Calculated properties

Compound	Symmetry	Case	Method	Remark	Result
C14H16N2O6	P-1	at 4 GPa	r2SCAN+D3(BJ)	doubtful	harmonic mean of the directional hole effective masses 2.446 m_e
Bi1 K1 Mg2 Na1 Sb1	Aem2	-	DFT (PBEsol)	doubtful	harmonic mean of the directional hole effective masses 0.183 m_e
Li5PTe	P4/mmm	-	DFT (PBEsol)	-	harmonic mean of the directional hole effective masses 0.462 m_e; arithmetic mean of the Voigt and Reuss shear moduli 29.77 GPa; polycrystalline Young's modulus (Hill) 69.82 GPa; second-order elastic constant C11 88.94 GPa; second-order elastic constant C12 -6.19 GPa
Ga4 S1 Se3	P6_3mc	at 3 GPa	AK13	-	harmonic mean of the directional hole effective masses 0.431 m_e
Ba1 Ca2 Cd1 O8 Si2	P-3m1	on the lattice of BaCa2MgSi2O8	DFT (PBEsol)	doubtful	harmonic mean of the directional hole effective masses 1.713 m_e
C9H3Cl2NO2S	C2/c	-	rVV10	doubtful	harmonic mean of the directional hole effective masses 5.611 m_e
InB3N4	Amm2	-	TPSS	-	harmonic mean of the directional hole effective masses 0.420 m_e
lanthanum yttrium oxide (LaYO3)	R-3	+1.5% biaxial strain in the (11-20) plane	r2SCAN meta-GGA	doubtful	harmonic mean of the directional hole effective masses 1.537 m_e